We ran RPBE on an isolated W adatom on Ta(110) whose top layer contains Co at a fraction of 1/4 (remark: the same calculation in r2SCAN+rVV10 missed its lab check on metal adatoms; the adatom is metastable, as it's lower once it enters or rearranges the surface; the slab's magnetism may be an artefact; the added element's arrangement is assumed) and found that its adsorption energy relative to the free atom (negative = bound) is -6.310 eV.

When a single Cu adatom on Cu(100) at an S coverage of 0.25 ML is calculated with RPBE (remark: the same calculation in r2SCAN+rVV10 missed its lab check on metal adatoms; the added element's arrangement is assumed), the adsorption energy relative to the free atom (negative = bound) is -2.464 eV.

When a lone Rh adatom on an Cu-doped Rh(111) surface (1/4 of top-layer sites substituted) is calculated with PBEsol (remark: the same calculation in r2SCAN+rVV10 missed its lab check on metal adatoms; the added element's arrangement is assumed), the adsorption energy relative to the free atom (negative = bound) is -5.068 eV.

We ran r2SCAN+rVV10 on an iridium adatom on tungsten (110) (remark: this method missed its lab check on metal adatoms) and found that its adsorption energy relative to the free atom (negative = bound) is -7.855 eV.

We ran PBEsol on a single W adatom on two layers of pseudomorphic W on Mo(110) (remark: the same calculation in r2SCAN+rVV10 missed its lab check on metal adatoms; the added element's arrangement is assumed) and found that its adsorption energy relative to the free atom (negative = bound) is -7.517 eV.

When a lone Ir adatom on an Ni-doped Ir(111) surface (1/4 of top-layer sites substituted) is calculated with r2SCAN+rVV10 (remark: this method missed its lab check on metal adatoms; the slab's magnetism may be an artefact; the added element's arrangement is assumed), the adsorption energy relative to the free atom (negative = bound) is -5.858 eV.

When a single W adatom on one layer of pseudomorphic Pd on Ru(0001) is calculated with RPBE (remark: the same calculation in r2SCAN+rVV10 missed its lab check on metal adatoms; functionals disagree on its spin; the added element's arrangement is assumed), the adsorption energy relative to the free atom (negative = bound) is -3.348 eV.

We ran RPBE on a single Al adatom on bare TiN(111), ending in Ti (remark: the same calculation in r2SCAN+rVV10 missed its lab check on metal adatoms; the program warned about an electronic state; the slab's magnetism may be an artefact) and found that its adsorption energy relative to the free atom (negative = bound) is -3.227 eV.